PBEsol run on HfN6Y5 (space group #12) finished: elastic Debye temperature θ_D = 609.5 K
r2SCAN run on BaO6ScSrTi (space group #216) finished: elastic Debye temperature θ_D = 576.8 K
EAM (force field) run on Al8MoNiTaTi (space group #156) (remark: doubtful: it relaxed to a cell whose proportions differ from the given one's by over 8%) finished: elastic Debye temperature θ_D = 319.8 K
PBEsol run on P2Rb4Zn (space group #166) finished: elastic Debye temperature θ_D = 159.6 K
PET-OMAD-S (machine-learned potential) run on CaCu2O4Sr (space group #139) finished: elastic Debye temperature θ_D = 509.7 K
PBEsol run on CuPdSn2 (space group #164) finished: elastic Debye temperature θ_D = 248.5 K
MEAM (force field) run on TiNi3Al6 (space group Amm2) finished: elastic Debye temperature θ_D = 463.5 K
PET-MAD-S 1.6 (machine-learned potential) run on Cd2Ge2P3As (space group C2) finished: elastic Debye temperature θ_D = 305.9 K
PBEsol run on BaCrCuTe3 (space group #11) finished: elastic Debye temperature θ_D = 198.8 K
PBEsol run on FeHf2PtSb2 (space group #122) finished: elastic Debye temperature θ_D = 305.6 K
PBEsol run on MgSnZnZr (space group #2) finished: elastic Debye temperature θ_D = 366.5 K
PBEsol run on AlGePSr2 (space group #11) finished: elastic Debye temperature θ_D = 263.1 K
r2SCAN run on MoNi3Ru4 (space group #25) finished: elastic Debye temperature θ_D = 444.4 K
PBEsol run on Ca2CrNbO6 (space group P21/c) (remark: not the ground state) finished: elastic Debye temperature θ_D = 673.9 K
PBEsol run on AgCu2Pt (space group #139) finished: elastic Debye temperature θ_D = 284.9 K
PBEsol run on AuNiZn3 (space group #11) finished: elastic Debye temperature θ_D = 250.5 K
PBEsol run on Ti4W (space group #11) finished: elastic Debye temperature θ_D = 266.5 K
SevenNet-l3i5 (machine-learned potential) run on Nb2O6Sn (space group #12) finished: elastic Debye temperature θ_D = 367.5 K
PBEsol run on GaSr3Zn3 (space group #2) finished: elastic Debye temperature θ_D = 213.2 K
PBEsol run on Pd2Cu2Sn (space group C2/m) finished: elastic Debye temperature θ_D = 242.7 K
PET-MAD-S 1.6 (machine-learned potential) run on As2GaIn4N3 (space group #12) finished: elastic Debye temperature θ_D = 312.0 K
SevenNet-l3i5 (machine-learned potential) run on La4PSb3 (space group #65) finished: elastic Debye temperature θ_D = 224.8 K
PBEsol run on InN4Sc2Y (space group #12) finished: elastic Debye temperature θ_D = 651.2 K
PBEsol run on Cd2Pb4S3Se3 (space group #12) finished: elastic Debye temperature θ_D = 209.9 K